1. Ga2NTi3 (P4132), P substituting for N (P(N)), substituted fraction x = 1/4: DFT (LDA) mean density of states in a window of roughly ±0.4 eV centred on E_F 0.682 states/eV per atom
2. GaOPS3 (P1), neutral P on the Ga site (P(Ga)), simulation box of 36 atoms: DFT-HSE06 mean outward NN displacement Δr around the defect -0.168 angstrom, max. displacement of host atoms 0.647 angstrom